First-principles data

SrFe<sub>2</sub>F<sub>6</sub> (#12) was studied in r2SCAN+U, where its shortest Fe–F bond length equals 2.01 Å and its shortest Sr–F bond length equals 2.43 Å.
Ba<sub>3</sub>Mg<sub>2</sub>In (#65) was studied in DFT-r2SCAN, where its density of states at the Fermi level equals 0.75 per eV per atom.
SrCaSiO<sub>4</sub> (#11) was studied in DFT-r2SCAN, where its Si 3p orbital occupancy per atom equals 0.9, its centre of gravity of the occupied Si 3p states with respect to the top of the valence band equals -3.45 eV, its O 2p orbital occupancy per atom equals 5.3 and its centre of gravity of the occupied O 2p states with respect to the top of the valence band equals -1.88 eV.
Within r2SCAN+rVV10, Rb3CeAc2Te6 (C2/m) is found to have a heat of formation of -1.73 eV atom⁻¹.